Simulation summary

Calculations on NiAgCu2 in I4/mmm, No. 139 with HISS yield a near-Fermi-level density of states (DOS, window half-width ≈ 0.2 eV) of 0.234 states/eV per atom and an average vF of 10.64 10⁵ m/s.

With r2SCAN, we obtain for a (100)-oriented surface of RuRh3 in I4/mmm, No. 139 (t_film = 9.4 Å) (remark: doubtful) a near-Fermi-level density of states (DOS, window half-width ≈ 0.2 eV) of 1.255 states/eV per atom.

With TASK, we obtain for Nb4W3 in R-3m a near-Fermi-level density of states (DOS, window half-width ≈ 0.2 eV) of 0.741 states/eV per atom.

With HSEsol, we obtain for a (100)-oriented surface of Co3Ni8 in C2/m, No. 12 (t_film = 7.5 Å) a near-Fermi-level density of states (DOS, window half-width ≈ 0.2 eV) of 0.226 states/eV per atom, a spin polarization near the Fermi level of 9.86 % and a largest atomic spin magnetic moment of 2.180 μ_B.

Calculations on a (100)-cut slab of MgLaIrGe2 (with a thickness of about 12 Å) with rev-vdW-DF2 yield a near-Fermi-level density of states (DOS, window half-width ≈ 0.2 eV) of 0.528 states/eV per atom.

Calculations on a (110)-cut slab of SrCaAg2 (thickness ~11 Å, Mg replacing the outermost Ca atoms) with PBEsol (remark: doubtful) yield a near-Fermi-level density of states (DOS, window half-width ≈ 0.2 eV) of 0.499 states/eV per atom.

Calculations on a (100)-oriented surface of YAuCuSi2 in I-4m2, No. 119 (t_film = 8.1 Å) with r2SCAN+SOC (remark: doubtful) yield a near-Fermi-level density of states (DOS, window half-width ≈ 0.2 eV) of 0.391 states/eV per atom.

Calculations on a (110)-oriented surface of BaSnBi2 in Cmcm, No. 63 (t_film = 9.0 Å) with vdW-DF3-opt2 yield a near-Fermi-level density of states (DOS, window half-width ≈ 0.2 eV) of 0.635 states/eV per atom.

Calculations on a (11-20)-oriented surface of Ir3Co4 in R3m, No. 160 (t_film = 6.6 Å) with BEEF-vdW yield a near-Fermi-level density of states (DOS, window half-width ≈ 0.2 eV) of 1.309 states/eV per atom, a spin polarization near the Fermi level of -24.89 % and a largest atomic spin magnetic moment of 1.849 μ_B.

Calculations on a (100)-oriented surface of Co2NiAl in I-4m2, No. 119 (t_film = 3.6 Å) with LDA yield a near-Fermi-level density of states (DOS, window half-width ≈ 0.2 eV) of 1.356 states/eV per atom, a spin polarization near the Fermi level of -44.26 % and a largest atomic spin magnetic moment of 1.389 μ_B.

With TM, we obtain for Sr2Pd2Ag in P4/mbm, No. 127 (remark: doubtful) a near-Fermi-level density of states (DOS, window half-width ≈ 0.2 eV) of 0.505 states/eV per atom.

Calculations on a (100)-oriented surface of YAu in Cmcm, No. 63 (t_film = 5.5 Å) with r2SCAN yield a near-Fermi-level density of states (DOS, window half-width ≈ 0.2 eV) of 0.610 states/eV per atom.